DFT results

| Compound | Symmetry | System | Method | Result |
|---|---|---|---|---|
| Ni2Co2Fe | R-3m | (10-11) surface, d_slab = 8.5 Å | PBEsol+DMFT | maximum long-time d-shell magnetic moment in the paramagnetic phase 2.583 Bohr magnetons; highest instantaneous on-site magnetic moment of the d electrons 2.792 Bohr magnetons |
| ordered Mg0.5Cd0.25Zn0.25O | I-42m | (100) surface, d_slab = 4.7 Å | r²SCAN | ionisation energy 6.1 eV |